At the r²SCAN+rVV10 with HSE06 band edges level, cubic IrP3(100) contacted by fcc Ag(100) (remark: this method failed a lab check: a barrier's change between two metals on one substrate) shows an electron barrier of 0.899 eV and a hole barrier of -0.204 eV.
At the r²SCAN with HSE06 band edges level, YAs on ZnS(001) (remark: this method failed a lab check: a barrier's change between two contacts on one III–V crystal; this method failed a lab check: a barrier's change between two nitrides or other such compounds on Si or Ge) shows an electron barrier of 0.631 eV and a hole barrier of 2.73 eV.